DFT results

SrMgPdGe$_{2}$ in #119, under +4.5% shear between [100] and [001] by r2SCAN meta-GGA => mean NN distance 2.703 Å, shortest Ge nearest-neighbour distance 2.510 Å, maximum first-shell Ge–neighbour separation r$_{max}$ 2.696 Å